Compound & Symmetry & Method & Result \\
\hline
NbNi$_6$Al & P4/mmm & r2SCAN & volume 11.5 A^3/atom \\
BaCuSi$_2$O$_6$ & I4/mmm & r2SCAN & total magnetic moment per atom 0.00 μB/atom \\
Mn3RhPd2As3 & Amm2 & r2SCAN & largest atom-resolved magnetic moment 4.13 Bohr magnetons; μ_0M_s 0.99 T; abs(P(E$_F$)) 10 %; E(lowest non-FM order) − E(FM) 7.4 meV per magnetic atom \\
CsMoCl$_3$ & P-6m2 & r²SCAN+rVV10 & total magnetic moment per atom 0.00 μB/atom \\